Computed values

r²SCAN shifted to the HSE06 gap gives BiAuO2 (P63/mmc) a RI (long-wavelength limit) of 2.45, a high-frequency dielectric constant ε∞ of 5.98, a n(589 nm) of 2.60, a Δn (long-wavelength limit) of 0.149, a birefringence Δn at 589 nm of 0.220 and a lowest photon energy with direct absorption coefficient α_dir ≥ 1 μm⁻¹ of 2.79 eV.

r²SCAN+rVV10 shifted to the HSE06 gap predicts that LiCdTeI (#160) has a RI (long-wavelength limit) of 2.24, a high-frequency dielectric constant ε∞ of 5.02, a n(589 nm) of 2.45, a Δn (long-wavelength limit) of 0.167, a birefringence Δn at 589 nm of 0.305 and a lowest photon energy with direct absorption coefficient α_dir ≥ 1 μm⁻¹ of 2.33 eV.

r²SCAN shifted to the HSE06 gap gives BePtF₆ (#148) a RI (long-wavelength limit) of 1.76, a high-frequency dielectric constant ε∞ of 3.10, a n(589 nm) of 1.79, a Δn (long-wavelength limit) of 0.016, a birefringence Δn at 589 nm of 0.020 and an Abbe coefficient of 35.

r²SCAN+U shifted to the HSE06 gap predicts that ErMnO3 (Pnma) has a RI (long-wavelength limit) of 2.22, a high-frequency dielectric constant ε∞ of 4.94, a n(589 nm) of 2.37, a Δn (long-wavelength limit) of 0.138, a birefringence Δn at 589 nm of 0.226 and a lowest photon energy with direct absorption coefficient α_dir ≥ 1 μm⁻¹ of 2.71 eV.

r²SCAN shifted to the HSE06 gap gives CaZnZr2N4 (Cmcm) a RI (long-wavelength limit) of 2.78, a high-frequency dielectric constant ε∞ of 7.72, a n(589 nm) of 3.16, a Δn (long-wavelength limit) of 0.145, a birefringence Δn at 589 nm of 0.428 and a lowest photon energy with direct absorption coefficient α_dir ≥ 1 μm⁻¹ of 1.94 eV.

r²SCAN shifted to the HSE06 gap gives SrTiV₂O₈ (#164) a RI (long-wavelength limit) of 2.06, a high-frequency dielectric constant ε∞ of 4.26, a n(589 nm) of 2.14, a Δn (long-wavelength limit) of 0.053, a birefringence Δn at 589 nm of 0.046 and an Abbe coefficient of 18.

r²SCAN shifted to the HSE06 gap gives SrNi₂S₃ (#92) a RI (long-wavelength limit) of 2.65, a high-frequency dielectric constant ε∞ of 7.04, a n(589 nm) of 2.95, a Δn (long-wavelength limit) of 0.330, a birefringence Δn at 589 nm of 0.504 and a lowest photon energy with direct absorption coefficient α_dir ≥ 1 μm⁻¹ of 2.50 eV.

r²SCAN shifted to the HSE06 gap predicts that KCuRe₂O₈ (#147) has a RI (long-wavelength limit) of 2.16, a high-frequency dielectric constant ε∞ of 4.67, a n(589 nm) of 2.43, a Δn (long-wavelength limit) of 0.148, a birefringence Δn at 589 nm of 0.280 and a lowest photon energy with direct absorption coefficient α_dir ≥ 1 μm⁻¹ of 2.55 eV.

r²SCAN+U shifted to the HSE06 gap predicts that CrSnO₄ (#12) has a RI (long-wavelength limit) of 2.46, a high-frequency dielectric constant ε∞ of 6.04, a n(589 nm) of 2.86, a Δn (long-wavelength limit) of 0.717, a birefringence Δn at 589 nm of 1.252 and a lowest photon energy with direct absorption coefficient α_dir ≥ 1 μm⁻¹ of 1.91 eV.

r²SCAN+rVV10 shifted to the HSE06 gap predicts that C₆H₄N₂S₃ (#9) has a RI (long-wavelength limit) of 1.94, a high-frequency dielectric constant ε∞ of 3.77, a n(589 nm) of 2.00, a Δn (long-wavelength limit) of 0.259, a birefringence Δn at 589 nm of 0.276 and an Abbe coefficient of 21.

r²SCAN shifted to the HSE06 gap predicts that HoAgSe₂ (#109) has a RI (long-wavelength limit) of 2.74, a high-frequency dielectric constant ε∞ of 7.53, a n(589 nm) of 3.03, a Δn (long-wavelength limit) of 0.118, a birefringence Δn at 589 nm of 0.161 and a lowest photon energy with direct absorption coefficient α_dir ≥ 1 μm⁻¹ of 2.62 eV.

r²SCAN shifted to the HSE06 gap + spin-orbit coupling gives SnAs₂Te₄ (#166) a RI (long-wavelength limit) of 7.77, a high-frequency dielectric constant ε∞ of 60.4, a n(589 nm) of 4.24, a Δn (long-wavelength limit) of 0.765, a birefringence Δn at 589 nm of 0.503 and a lowest photon energy with direct absorption coefficient α_dir ≥ 1 μm⁻¹ of 0.46 eV.